When the (110) surface of Y2BiO (space group P4/nmm) is calculated with r2SCAN, the surface energy is 0.85 J/m².
We ran r2SCAN on orthorhombic Bi3IrO7 (011) (space group No. 63) and found that its surface energy is 0.68 J/m².
When the (103) surface of YPt2Be2 (space group I4/mmm) is calculated with LDA, the surface energy is 1.96 J/m².
We ran r2SCAN on tetragonal ordered Ga0.5Al0.5Sb (211) (space group No. 115) and found that its surface energy is 0.69 J/m².
When the (010) surface of Zn4Te3S (space group Pmc21) is calculated with r2SCAN, the surface energy is 0.30 J/m².
We ran r²SCAN+rVV10 on monoclinic OF (40-1) (space group No. 5) and found that its surface energy is 0.06 J/m².
We ran r²SCAN+rVV10 on the (102) surface of BeSiS3 (space group I-42d) (remark: perhaps lowered by a distortion) and found that its surface energy is 0.80 J/m².
We ran r2SCAN on tetragonal PtBe2 (211) (space group No. 139) and found that its surface energy is 1.55 J/m².
When the (010) surface of Na2CoF4 (space group Pbam) is calculated with r2SCAN, the surface energy is 0.61 J/m².
We ran r²SCAN+rVV10 on hexagonal WSbI (20-23) (space group No. 186) (remark: may be polar) and found that its surface energy is 0.31 J/m².
We ran r2SCAN on the (0001) surface of MgBe3GeN4 (space group P3m1) (remark: may be polar) and found that its surface energy is 1.24 J/m².
We ran r2SCAN on orthorhombic HfMnB4 (221) (space group No. 65) and found that its surface energy is 2.28 J/m².
When monoclinic YInO2F2 (10-1) (space group No. 4) is calculated with r2SCAN, the surface energy is 0.88 J/m².
When the (111) surface of CoGaAl (space group Pnma) (no spin) is calculated with r2SCAN, the surface energy is 1.66 J/m².
We ran r2SCAN on the (0001) surface of Mg2IrSn (space group P63/mmc) and found that its surface energy is 0.95 J/m².
We ran r2SCAN on cubic Co3FeO4 (100) (space group No. 221) and found that its surface energy is 0.90 J/m².